Simulation summary

- 4H-silicon carbide in P6$_{3}$mc, no. 186, complex of a Cl substitutional on C and a Si monovacancy (Cl$_\text{C}$–V$_\text{Si}$), 4H polytype, charge 0, spin 1/2, on the hexagonal site of C and the quasi-cubic site of Si, about C1 symmetry, nucleus: C with 3 Si at 1.79 to 1.80 Å, 3.37 Å from the atom with the most spin: r2SCAN on HSE06 geometries (remark: in a test radical the isotropic part was over 25% off the all-electron value) ¹³C Fermi contact term a 36.0 MHz, anisotropic ¹³C HFC A$_{aniso}$ (A∥ = A$_{iso}$ + 2A_aniso) 14.4 MHz